Computed values

r2SCAN run on La3MgIr2 [Ibam, orthorhombic] finished: volume = 28.2 Å³/atom
r2SCAN run on V2NiGe [P2_1/m, monoclinic] finished: volume = 12.7 Å³/atom
r2SCAN run on Sr2Pd3Ga2 [C2/m, monoclinic] finished: volume = 21.9 Å³/atom
r2SCAN run on LaRhPdGe2 [P4/nmm] finished: volume = 19.1 Å³/atom
r2SCAN run on TiCoSi [P2_1/m, monoclinic] finished: volume = 12.9 Å³/atom
r²SCAN+rVV10 run on PrHAt2 [R3m] finished: volume = 30.6 Å³/atom
r2SCAN run on CaZnSnAs2 [Cmc2_1, orthorhombic] finished: volume = 24.7 Å³/atom
r2SCAN run on La5IrGe2N [Cmc2_1, orthorhombic] finished: volume = 25.8 Å³/atom
r2SCAN run on Cs2K2Cd3O5 [P-1, triclinic] finished: volume = 20.3 Å³/atom
r²SCAN+rVV10 run on Rb2CdI2Cl2 [Ama2, orthorhombic] finished: volume = 37.5 Å³/atom
r²SCAN+rVV10 run on Er2SiAt2 [P-3m1, trigonal] finished: volume = 32.8 Å³/atom
r2SCAN run on Sr2Cu5Ga4 [Fmmm, orthorhombic] finished: volume = 18.4 Å³/atom